Q: What does r²SCAN+rVV10 give for ScBiSe3 [Pnma, #62]?
A: The calculated least direct gap is 1.43 eV.

Q: What does r²SCAN+rVV10 give for SnAu2Sc2 [P4/mbm, #127]?
A: The formation energy is -0.81 eV/atom.